Computed values

compound	case	functional	remark	electromechanical coupling kt² [%]
wurtzite GaN co-doped with Mg (8.33% of cation sites) and Si (8.33% of cation sites)	(0001) film, +2% epitaxial strain, one Ga40Mg4Si4N48 SQS supercell	r2SCAN+rVV10	not checked against measurements	3.5